formula; system; method; remark; result
clean (110) surface of tungsten; reaction Ru(EtCp)2 → Ru(EtCp)* + EtCp* (Ru(EtCp)2 = bis(ethylcyclopentadienyl)ruthenium), lateral cell area 1.13 nm², under 10 Pa of gas; transition-state theory on r²SCAN+rVV10; "this method missed its lab check on sticking probabilities; a higher saddle may lie on the way; crowded by its periodic images; the adsorbed molecule has a nearly broken bond; with estimated vibrations"; "log10 of the prefactor of the reaction from the adsorbed state in s⁻¹ (250 °C) 13.3; log10 of the rate constant of the reaction from the adsorbed state in s⁻¹ (250 °C) 4.5"
amorphous SiO₂ with 4.1 OH per 100 Å² of surface; reaction O-H* + Ta(NMe2)5 → O-Ta(NMe2)4* + HNMe2 (Ta(NMe2)5 = pentakis(dimethylamido)tantalum), lateral cell area 1.45 nm², under 10 Pa of gas; transition-state theory on r²SCAN+rVV10; "this method missed its lab check on sticking probabilities; a lower path may exist; one patch of a glass that a learned potential made; the slab has a lower form"; "log10 of the prefactor of the reaction from the adsorbed state in s⁻¹ (250 °C) 12.9; log10 of the rate constant of the reaction from the adsorbed state in s⁻¹ (250 °C) 13.0; log10 of the reverse rate constant in s⁻¹ (250 °C) 9.3; log10 of the reaction probability per collision (250 °C) 0.0"